Computed values

* orthorhombic Ta₃N₅, Ru dopant on a Ta site (RuTa) (site 2 of 2), 1/18 substitution: r²SCAN (remark: doubtful) maximum spin magnetic moment on a single atom 1.571 μB
* ZrV2Te6, Bi substituting for Te (next to 2 V and 1 Zr) in a sheet, 1 in 18: HISS maximum spin magnetic moment on a single atom 2.160 μB
* SrCuO₆I (112̄0) [P312], 10.3 Å slab: GGA-PBEsol maximum spin magnetic moment on a single atom 0.439 μB
* SrAl₄O₇ [C2/c], Te dopant on an Al site (TeAl) (site 1 of 2), 1/8 substitution: r²SCAN (remark: doubtful: the result may have an error that comes from the set-up or the analysis) maximum spin magnetic moment on a single atom 0.203 μB
* Ta₄Cr, thin film exposing the (100) face, ~7 Å slab cut parallel to {210} of the cubic parent structure, with V occupying the outermost Ta sites: r²SCAN (remark: doubtful) maximum spin magnetic moment on a single atom 2.773 μB
* Ba₃NiO₄ [R3̄c], Ti dopant on a Ni site (TiNi), 1/4 substitution: BLYP (remark: doubtful: the run may have ended in a false, metastable or unconverged electronic or spin state) maximum spin magnetic moment on a single atom 1.179 μB
* ZnMoO₄ [P2/c], Si dopant on a Zn site (SiZn), 1/4 substitution: HSE (remark: doubtful: two programs disagree under PBEsol) maximum spin magnetic moment on a single atom 0.568 μB
* CsInVCl6 [P312]: TASK (remark: not the ground state) maximum spin magnetic moment on a single atom 2.733 μB